{"compound": "monoclinic In1 Pt1", "space_group": "C2/m", "method": "r2SCAN", "N(E_F) [per eV per atom]": 0.33}
{"compound": "BaAg3Ga2", "space_group": "Cmcm", "method": "r2SCAN", "N(E_F) [per eV per atom]": 0.46}
{"compound": "orthorhombic Ca1 Ga1 Sr1", "space_group": "Pnma", "method": "r2SCAN", "N(E_F) [per eV per atom]": 0.63}
{"compound": "hexagonal S2 Sn1 Ti1", "space_group": "P6₃/mmc", "method": "r2SCAN", "N(E_F) [per eV per atom]": 0.31}
{"compound": "hexagonal Te2 V1 Zr6", "space_group": "P6̄2m", "method": "r2SCAN", "N(E_F) [per eV per atom]": 0.45}
{"compound": "Mg4NiAg", "space_group": "P4/mmm", "method": "r2SCAN", "N(E_F) [per eV per atom]": 0.40}
{"compound": "tetragonal B2 Co5 Hf1 Sc2", "space_group": "P4/mbm", "method": "r2SCAN", "N(E_F) [per eV per atom]": 0.21}
{"compound": "hexagonal Al1 La1 Pt2", "space_group": "P6₃/mmc", "method": "r2SCAN", "N(E_F) [per eV per atom]": 0.46}
{"compound": "cubic Ce1 O12 Pa3 Rb4", "space_group": "Im3̄m", "method": "r2SCAN", "N(E_F) [per eV per atom]": 0.39}
{"compound": "tetragonal Cu3 Ti2", "space_group": "I4/mmm", "method": "r2SCAN", "N(E_F) [per eV per atom]": 0.53}
{"compound": "rhombohedral Po2 S1 Sb2", "space_group": "R3̄m", "method": "r2SCAN+rVV10", "N(E_F) [per eV per atom]": 0.001}
{"compound": "tetragonal Mg1 Zr3", "space_group": "P4/mmm", "method": "r2SCAN", "N(E_F) [per eV per atom]": 0.97}